Calculated properties

Within SCAN+rVV10, the point defect V<sub>La</sub><sup>×</sup> in double perovskite MgLa<sub>2</sub>GeO<sub>6</sub> (30-atom cell, from the pure elements) (remark: doubtful: it includes the strain energy of another functional's geometry) is found to have a ΔE<sub>f</sub> of 13.77 eV.

A neutral Cu vacancy (site 4 of 4) in SrCu3 in C2/m (36-atom cell, Sr-rich) was studied in MACE-MPA-0 (machine-learned potential), where its ΔE<sub>f</sub> equals 0.70 eV.

Within hybrid DFT (HSE06), the point defect V<sub>Mo</sub><sup>×</sup> in orthorhombic TiMoPd<sub>6</sub> in Pmm2, No. 25 (32-atom cell, from the pure elements) (remark: doubtful: it includes the strain energy of another functional's geometry) is found to have a ΔE<sub>f</sub> of 1.13 eV.

The point defect Ga<sub>i</sub><sup>×</sup> in rhombohedral Ba<sub>2</sub>Pt<sub>6</sub>GaAs in R-3m, No. 166 (30-atom cell, from the pure elements) was studied in PET-MAD-S 1.6 (machine-learned potential), where its ΔE<sub>f</sub> equals 0.52 eV.